Calculated properties

Crystal  Space group  System  Method  Remark  Result
Sr2IrCoSi2  P-4m2  -  optB88-vdW  -  lowest optical phonon at the zone centre (negative if imaginary) 103.5 cm⁻¹
Ca2CoWO6  Fm-3m  -  PET-OMat-S (machine-learned potential)  -  lowest optical phonon at the zone centre (negative if imaginary) -210.5 cm⁻¹
NbNiRuSi3  #160  -  PET-OMat-S (machine-learned potential)  -  lowest optical phonon at the zone centre (negative if imaginary) 101.7 cm⁻¹
BaFeHfLaO6  #82  -  MACE-MPA-0 (machine-learned potential)  not the ground state  lowest optical phonon at the zone centre (negative if imaginary) -98.55 cm⁻¹
Cu2Sc2Sn  #127  -  PET-MAD-S 1.6 (machine-learned potential)  -  lowest optical phonon at the zone centre (negative if imaginary) 86.91 cm⁻¹
Fe8MnPt3  #10  -  DFT (r2SCAN)  not the ground state; doubtful: it relaxed to a cell whose proportions differ from the given one's by over 8%  lowest optical phonon at the zone centre (negative if imaginary) 60.31 cm⁻¹
AlCo2Cu2Ir  #44  -  hybrid DFT (HSE06)  doubtful  lowest optical phonon at the zone centre (negative if imaginary) -652.9 cm⁻¹
ordered Ga0.5Al1.5NP  #156  -  DFT-PBEsol  -  lowest optical phonon at the zone centre (negative if imaginary) 72.92 cm⁻¹
Zn5S4Te  I-4  -  SevenNet-0 (machine-learned potential)  -  lowest optical phonon at the zone centre (negative if imaginary) 72.70 cm⁻¹
Au7Cu2  #12  -  MACE-MPA-0 (machine-learned potential)  -  lowest optical phonon at the zone centre (negative if imaginary) 43.94 cm⁻¹
Fe2Si2Th  #139  -1.2% uniaxial strain along [100]  DFT (r2SCAN)  -  lowest optical phonon at the zone centre (negative if imaginary) 130.4 cm⁻¹
Cs2F5ORbTa  #107  -  PET-OMat-S (machine-learned potential)  -  lowest optical phonon at the zone centre (negative if imaginary) -88.15 cm⁻¹
Cu4Al3Sn3  P3m1  -  MACE-MPA-0 (machine-learned potential)  -  lowest optical phonon at the zone centre (negative if imaginary) 51.16 cm⁻¹
C6FI2N3O6  #5  -  rVV10  -  lowest optical phonon at the zone centre (negative if imaginary) 45.03 cm⁻¹
AgNi6Au  P4/mmm  -  PET-OMat-S (machine-learned potential)  -  lowest optical phonon at the zone centre (negative if imaginary) 105.0 cm⁻¹
4H-Ge  #194  +1.5% shear strain between [0001] and [11-20]  optB88-vdW  doubtful: differences from other cells or methods may come from unequal k-meshes, smearings or other settings  lowest optical phonon at the zone centre (negative if imaginary) 45.77 cm⁻¹
CuNi3Au3In3  P3m1  -  SevenNet-l3i5 (machine-learned potential)  -  lowest optical phonon at the zone centre (negative if imaginary) 37.56 cm⁻¹
Fe2P2U  #129  +0.5% biaxial strain in the (001) plane  DFT-PBEsol  -  lowest optical phonon at the zone centre (negative if imaginary) 71.72 cm⁻¹
AlCd2NaTe4  #121  -  MACE-MPA-0+D3(BJ) (machine-learned potential)  doubtful: it relaxed to a cell whose proportions differ from the given one's by over 8%  lowest optical phonon at the zone centre (negative if imaginary) 27.92 cm⁻¹
CrNV2Zn  #123  -  DFT-PBEsol  -  lowest optical phonon at the zone centre (negative if imaginary) 105.3 cm⁻¹
FeMn6Pd  #25  -  MACE-MPA-0 (machine-learned potential)  -  lowest optical phonon at the zone centre (negative if imaginary) 72.57 cm⁻¹
MoPdSi  #62  -  DFT-PBEsol  -  lowest optical phonon at the zone centre (negative if imaginary) 92.97 cm⁻¹
Ag2O4U  #65  -  LDA+U  -  lowest optical phonon at the zone centre (negative if imaginary) -42.73 cm⁻¹
GaSe4V  #30  -  DFT (r2SCAN)  -  lowest optical phonon at the zone centre (negative if imaginary) 43.58 cm⁻¹
Nb2Ta  #65  -  SevenNet-l3i5 (machine-learned potential)  -  lowest optical phonon at the zone centre (negative if imaginary) 79.74 cm⁻¹
InV3  #63  -  DFT-PBEsol  -  lowest optical phonon at the zone centre (negative if imaginary) 81.33 cm⁻¹
CuLi5O2Te  #123  -  MACE-MPA-0 (machine-learned potential)  -  lowest optical phonon at the zone centre (negative if imaginary) 108.3 cm⁻¹
TaNbS5  P4/nmm  -  MACE-MPA-0 (machine-learned potential)  doubtful: it relaxed to a cell whose proportions differ from the given one's by over 8%  lowest optical phonon at the zone centre (negative if imaginary) -61.31 cm⁻¹
BrHOSr  #186  -  DFT-PBEsol  -  lowest optical phonon at the zone centre (negative if imaginary) 33.33 cm⁻¹; mean electronic relative permittivity 3.131; long-wavelength refractive index (mean over directions) 1.769; birefringence (extraordinary less ordinary index) -0.010
GeV3  #223  on the lattice of V3Sn  DFT (r2SCAN)  -  lowest optical phonon at the zone centre (negative if imaginary) 115.9 cm⁻¹
VSiO2  R-3m  -  DFT-PBEsol  -  lowest optical phonon at the zone centre (negative if imaginary) 200.4 cm⁻¹
Al2Au3Sr  #191  -  hybrid DFT (HSE06)  -  lowest optical phonon at the zone centre (negative if imaginary) 46.41 cm⁻¹